Calculated properties

2×1-reconstructed Si(100) surface with each dimer atom capped by a single hydrogen atom, reaction Si-H* + Al(OMe)3 → Si-Al(OMe)2* + MeOH (ligand exchange on a hydrogen-ended surface), 1.18 nm² cell
functional: r²SCAN+rVV10
change in outward dipole moment per cell from the initial surface to the transition state: 0.19 e Å
Hirshfeld charge on the reacting Si atom in the transition state: -0.01 e
Hirshfeld charge on the reacting H atom in the transition state: 0.03 e
Hirshfeld charge on the reacting Al atom in the transition state: 0.50 e
Hirshfeld charge on the reacting O atom in the transition state: -0.19 e
post-step minus pre-step surface dipole moment per cell (outward positive, any released gas excluded): 0.09 e Å

β-Si3N4(0001) with respective NH2 and NH surface densities of 6.0 and 6.0 nm⁻², reaction N-H* + SiBr4 → N-SiBr3* + HBr (first ligand exchange), 1.50 nm² cell
functional: r²SCAN+rVV10
post-step minus pre-step surface dipole moment per cell (outward positive, any released gas excluded): -0.52 e Å

H-Ge(111) surface with each top Ge atom singly terminated, etch step (*Ge)2GeF2 + HCl(g) → (*Ge)GeClF2 + *GeH (HCl breaking the Ge-Ge back bond; once the site has reacted with 1 HF), 1.25 nm² cell
functional: r²SCAN+rVV10
change in outward dipole moment per cell from the initial surface to the transition state: -0.16 e Å
Hirshfeld charge on the reacting Cl atom at the transition state: -0.08 e
Hirshfeld charge on the reacting H atom at the transition state: -0.01 e
dipole change Δμ per cell along the outward surface normal (adsorbed-product state minus starting surface): -0.14 e Å

(101) surface of α-cristobalite SiO2 with 4.9 Q³ silanols per nm², reaction O-H* + ScCp3 → O-Sc(C5H5)2* + CpH (first ligand exchange), 1.63 nm² cell
functional: r²SCAN+rVV10
post-step minus pre-step surface dipole moment per cell (outward positive, any released gas excluded): 0.29 e Å